{"formula": "Ag5Cu2", "sg": "R-3m", "case": "Pd substituting for Ag (site 1 of 3), 1 in 20", "xc": "r²SCAN", "lattice parameter a [Å]": 2.834, "lattice parameter c [Å]": 47.22, "average distance from the dopant site to its 12 nearest neighbors [Å]": 2.858, "per-atom volume change ΔV/V0 [%]": -0.667}
{"formula": "rhombohedral WNb2HfC3", "sg": "R3m", "case": "Zr at the Nb position (Zr(Nb)) (3-fold site), 1 out of 14", "xc": "r²SCAN", "density of states within about 0.4 eV of the Fermi energy [states/eV per atom]": 0.355}
{"formula": "rhombohedral ordered Sn0.25Ge0.75", "sg": "R3m", "xc": "r²SCAN", "density of states within about 0.2 eV of the Fermi energy [states/eV per atom]": 0.038}
{"formula": "CsRbH2Cl4", "sg": "I422", "case": "(100) surface, 3.6 Å film", "xc": "GGA-PBEsol", "surface energy per unit area [J m-2]": 0.1}
{"formula": "hexagonal Al3Zn4 (0001) surface", "sg": "P6_3/m", "case": "6.9 Å thick", "xc": "HSEsol", "computed band-gap energy [eV]": 0.0}
{"formula": "monoclinic ordered W0.6Mo0.4S2", "sg": "Cm", "case": "2D form, 1-layer", "xc": "N12", "computed band-gap energy [eV]": 1.7}
{"formula": "orthorhombic ReUB4 (010) surface", "sg": "Cmmm", "case": "4.6 Å thick", "xc": "SevenNet-0 (machine-learned potential)", "surface energy per unit area [J m-2]": 2.0}
{"formula": "tetragonal CdLiCsTe2 (100) surface", "sg": "I-4m2", "case": "11.5 Å thick", "xc": "r²SCAN", "ionisation energy [eV]": 4.6}
{"formula": "tetragonal InBa2O3Br (100) surface", "sg": "P4/nmm", "case": "10.6 Å thick", "xc": "r²SCAN", "ionisation energy [eV]": 4.8}
{"formula": "cubic TlNaRb2F6", "sg": "Fm-3m", "xc": "HSE12s", "computed maximum bandgap in the neighbourhood of the Fermi energy [eV]": 6.277, "computed highest occupied to lowest unoccupied eigenvalue gap [eV]": 6.277}
{"formula": "tetragonal InAg2Au (100) surface", "sg": "I4/mmm", "case": "6.1 Å thick", "xc": "TM", "work function [eV]": 4.4}
{"formula": "CaCo2In9", "sg": "P6/mmm", "xc": "r²SCAN+rVV10", "density of states within about 0.4 eV of the Fermi energy [states/eV per atom]": 0.302}
{"formula": "TiFeIrGa", "sg": "F-43m", "case": "(110) surface, 10.5 Å film", "xc": "GGA-PBEsol", "surface energy per unit area [J m-2]": 2.5}
{"formula": "V4Cr5", "sg": "I4/mmm", "case": "(110) surface, 18.3 Å film", "xc": "mBEEF", "remark": "doubtful: it includes the strain energy of another functional's geometry", "surface energy per unit area [J m-2]": 3.0}
{"formula": "orthorhombic Ta2Ba2O7", "sg": "Cmcm", "case": "neutral Ba vacancy (V(Ba)) (12-fold site), 44-atom host supercell", "xc": "r²SCAN", "total magnetic moment per cell [Bohr magnetons]": 2, "maximum local spin moment [Bohr magnetons]": 0.161}
{"formula": "tetragonal Ni2Co2Fe (110) surface", "sg": "I4mm", "case": "5.2 Å thick", "xc": "GGA-PBEsol", "total magnetic moment per atom [μ_B/atom]": 1.6}